Computed values

With r²SCAN+rVV10, we obtain for the reaction Ge-O + NH3 → Ge-NH2 + H-O of one molecule with one Ge-O bond in amorphous phase of GeO2 (at one 1.76 Å bond picked as typical, with the attacked Ge bonded to O at 1.76, O at 1.76, O at 1.76 and O at 1.77 Å, and the leaving O to 2 Ge at an angle of 126° to the bond, with the molecule beside it, before it reacts) (remark: a learned potential made the glass; other bonds change too) a distance of the departing oxygen atom from the attacked germanium atom of 1.77 Å, a distance between the attacked Ge and the N of the molecule of 4.02 Å, an interatomic distance between the reacting molecule's N and the migrating H of 1.03 Å and a d(O_leaving–H_transferred) of 3.14 Å.